{"formula": "Ga2SnTe", "sg": "I-42d, No. 122", "case": "+1.5% uniaxial strain along [100]", "xc": "HSE06", "computed band gap [eV]": 0.54}
{"formula": "Rb3ClBr2", "sg": "P-3m1, No. 164", "xc": "GW (G₀W₀@HSE06)", "computed band gap [eV]": 7.46}